r2SCAN+rVV10 predicts that Mo3WTe2S2Se4 (space group Pm) (2 + 2 superlattice) (remark: doubtful: it includes the strain energy of another functional's geometry) has a formation energy of -0.63 eV/atom.
revTPSS gives Rh2Ag (space group P-3m1) a formation energy of 0.16 eV/atom.
HSE06 predicts that Ag2GaInZn2 (space group Pm) has a formation energy of 0.03 eV/atom.
PBEsol predicts that V4AlInC2 (space group P-6m2) (1 + 1 superlattice) has a formation energy of -0.50 eV/atom.
BEEF-vdW gives BaCaCuLiO4 (space group Pmmm) (periodic 1/1 multilayer) (remark: doubtful: it includes the strain energy of another functional's geometry) a formation energy of -1.95 eV/atom.
PBEsol predicts that Y2CdZn (space group Pmma) has a formation energy of -0.36 eV/atom.
PBEsol gives NiSi4Ti2Zr (space group Pm) a formation energy of -0.62 eV/atom.
LDA predicts that MoPt4W (space group Pmmm) (periodic 1/1 multilayer) (remark: doubtful: it includes the strain energy of another functional's geometry) has a formation energy of -0.39 eV/atom.
PBEsol predicts that Al4Co6FeNi (space group Pmmm) (periodic 2/2 multilayer) has a formation energy of -0.38 eV/atom.
r2SCAN gives Nb2Pd (space group I4/mcm) a formation energy of -0.08 eV/atom.
PBEsol gives Cu2Sn (space group Pnma) a formation energy of 0.06 eV/atom.
PET-OMat-S (machine-learned potential) gives PdTaV (space group P4mm) (periodic 1/1 multilayer) a formation energy of -0.20 eV/atom.
HSE06 predicts that Co4TiZr (space group F-43m) has a formation energy of 0.27 eV/atom.
SCAN predicts that SbTi3 (space group Cmcm) (remark: doubtful: it includes the strain energy of another functional's geometry) has a formation energy of -0.42 eV/atom.
LDA gives AsPSbY3 (space group Pmmn) (periodic 2/2 multilayer) a formation energy of -1.52 eV/atom.
SCAN+rVV10 gives Cd2K2O4RbTl (space group P4mm) (periodic 1/1 multilayer) (remark: doubtful: it includes the strain energy of another functional's geometry) a formation energy of -1.09 eV/atom.
PET-OMat-S (machine-learned potential) gives B3C3W4 (space group Amm2) (periodic 1/1 multilayer) a formation energy of 0.30 eV/atom.
HSE06 predicts that CeO4Sn (space group P4/mmm) (periodic 1/1 multilayer) has a formation energy of -2.41 eV/atom.
r2SCAN gives AlCoMn2Sc2 (space group C2/m) (remark: doubtful: it includes the strain energy of another functional's geometry) a formation energy of -0.17 eV/atom.
PBEsol predicts that ScNbCN (space group P-3m1) (4 + 4 superlattice) has a formation energy of -1.20 eV/atom.
SevenNet-0 (machine-learned potential) predicts that BaGaNbO6Sr (space group R-3m) (periodic 2/2 multilayer) has a formation energy of -2.65 eV/atom.
r2SCAN+SOC predicts that Mo2V (space group P-3m1) (remark: doubtful: it includes the strain energy of another functional's geometry) has a formation energy of -0.12 eV/atom.
BEEF-vdW predicts that Al4FeMn (space group P4/mmm) has a formation energy of -0.31 eV/atom.
LDA predicts that AsCrMnP (space group Pm) (periodic 1/1 multilayer) (remark: doubtful: it includes the strain energy of another functional's geometry) has a formation energy of -0.44 eV/atom.
PBEsol predicts that FeMn3Nb2Ta2 (space group Pmm2) (periodic 4/4 multilayer) has a formation energy of -0.19 eV/atom.
PET-OMat-S (machine-learned potential) predicts that Co2ZrSi2 (space group I4/mmm) has a formation energy of -0.80 eV/atom.
optPBE-vdW gives CoTa2 (space group I4/mcm) (remark: doubtful: it includes the strain energy of another functional's geometry) a formation energy of -0.25 eV/atom.
PBEsol gives BiNSr3 (space group P6_3/mmc) a formation energy of -0.95 eV/atom.
r2SCAN gives Ca2Ga7Mg (space group P-4m2) a formation energy of -0.43 eV/atom.
HSE06 predicts that Mg2Y3Zn (space group P-3m1) (remark: doubtful: it includes the strain energy of another functional's geometry) has a formation energy of -0.21 eV/atom.
r2SCAN+rVV10 predicts that Cu2Ni2RhTi (space group Imm2) (periodic 1/1 multilayer) has a formation energy of -0.23 eV/atom.
SevenNet-l3i5 (machine-learned potential) gives AlCu2GaO4 (space group P2/m) (periodic 1/1 multilayer) a formation energy of -1.70 eV/atom.